DFT results

With HSE06, we obtain for Pt4Pd3(100) in Immm, #71 (6.9 Å slab) a WF of 4.9 eV.

With r2SCAN+SOC, we obtain for BaZnGa(11-20) in P6_3/mmc, #194 (10.9 Å slab) a WF of 2.8 eV.

Calculations on the (110) surface of Ca2ZnGa6 in C2/m (10.1 Å film) with r2SCAN+D3(BJ) (remark: doubtful: the cells may differ in a second way, such as a distortion that only some of them made, so their differences needn't come from the stated change) yield a WF of 3.2 eV.

Calculations on the (010) surface of Ba5ZnIn2 in Pbam (7.1 Å film) with SOGGA yield a WF of 2.2 eV.

Calculations on Au6Cu3Ga2(100) in P-1, #2 (13.7 Å slab) with r2SCAN (remark: doubtful: the cells may differ in a second way, such as a distortion that only some of them made, so their differences needn't come from the stated change) yield a WF of 4.7 eV.

With BLYP, we obtain for Pt4Si(100) in P4/nmm, #129 (3.9 Å slab) a WF of 4.8 eV.

With HISS, we obtain for the (10-11) surface of In6Al7 in R-3m (4.8 Å film) a WF of 4.3 eV.

Calculations on Ag5Cu4(100) in Fmm2, #42 (7.8 Å slab) with r2SCAN yield a WF of 4.3 eV.

With PBEsol, we obtain for a (311) film of Ag (around 10 Å in thickness) a WF of 4.3 eV.

With r2SCAN, we obtain for the (110) surface of Sc5Pd4Zn in P4/mmm (9.2 Å film) a WF of 3.6 eV.

With mBEEF, we obtain for the (110) surface of AgCu2 in I4/mmm (9.6 Å film) a WF of 4.3 eV.

Calculations on CuGaGe(110) in F-43m, #216 (4.1 Å slab) with LDA yield a WF of 4.6 eV.

With HSE06, we obtain for SrCaNiZn(11-20) in R3m, #160 (4.2 Å slab) a WF of 2.6 eV.

With r2SCAN, we obtain for CoAg3Cu2(100) in C2/m, #12 (12.3 Å slab) a WF of 4.3 eV.

With v2-sregTM, we obtain for a (001) film of Sc4TiSb5 (about 14 Å thick ({100} on the underlying cubic axes), with Y for the outermost Sc) a WF of 4.0 eV.

With r2SCAN+rVV10, we obtain for IrRhNi2Al4(11-20) in R-3m, #166 (4.2 Å slab) a WF of 4.9 eV.